When an O atom (bonded to 2 Ga and 1 Zn; 3.09 Å from the defect) at an O vacancy holding one H (charge +1; as H on metal; the missing O was bonded to 3 Ga; nearest metals Ga at 1.8 Å, Ga at 2.0 Å, Ga at 2.0 Å, Zn at 3.2 Å and Ga at 3.4 Å) in amorphous Ga-Zn-O with Ga:Zn = 5:1 is calculated with DFT-r2SCAN (remark: such values missed their lab check; a learned potential made the glass; includes a lasting rearrangement of the glass), the nuclear quadrupole coupling constant C_Q of ¹⁷O is 5.12 MHz and the electric-field-gradient (EFG) asymmetry η is 0.28.